r2SCAN predicts that Li3Ac2InPb4 in P-4m2, tetragonal has a unscreened plasma energy of free electrons of 3.13 eV, a least unscreened plasma energy over polarisations of 0.66 eV, a lowest plasmon of 11.89 eV, a sunlight absorbed by an opaque piece of 45 %, a daylight through a 10 nm film of 17 % and a width of hyperbolic range of 0.54 eV. r2SCAN+rVV10 predicts that CaYCuTe3 in P21/m, monoclinic has an electrons per atom (filled shells, Y 4d) of 1.9, an electrons per atom (filled shells, Cu 3d) of 9.8, a band centre from the valence band top (filled shells, Cu 3d) of -2.35 eV, an electrons per atom (filled shells, Te 5s) of 1.8, a band centre from the valence band top (filled shells, Te 5s) of -11.18 eV and an electrons per atom (filled shells, Te 5p) of 4.9. r2SCAN gives Y2RuAuAl4 in Amm2, orthorhombic a resistivity times mean free path along worst axis of 33.3 ×10⁻¹⁶ Ω m². r2SCAN+rVV10 gives Ba4Cu in Cmce a magnetic moment of 0.11 μB/atom. r2SCAN+rVV10 gives CuPuBr5 in C2/c, monoclinic a formation energy of -1.20 eV/atom. r2SCAN+rVV10 gives CaY2S4 in Fd-3m an electron effective mass of 0.56 m_e. r2SCAN predicts that BaZn9Al2 in I41/amd, tetragonal has a width of hyperbolic range of 0.00 eV and a mean interband ε2 from 800 to 2500 nm of 66. r2SCAN+rVV10 gives Tl3MnSe4 in I-43m a states at Fermi level with spin-orbit coupling of 0.23 per eV per atom. r2SCAN gives BaMg9Ag2 in I41/amd, tetragonal a states at the Fermi level of 0.48 per eV per atom. r2SCAN gives Co3PtN in Pm-3m, cubic a magnetic moment of 1.12 μB/atom. r2SCAN+rVV10 predicts that Y2OTe2 in Ibam, orthorhombic has a volume of 24.8 Å³/atom. r2SCAN+rVV10 predicts that C10H8N2S2 in C2221, orthorhombic has a field gradient Vzz (N) of -9.52 ×10²¹ V/m², a field gradient's asymmetry (N) of 0.28, a quadrupole coupling size (N) of 4.70 MHz, a highest NQR line (N) of 3.86 MHz, a field gradient Vzz (S) of -25.4 ×10²¹ V/m² and a field gradient's asymmetry (S) of 0.79.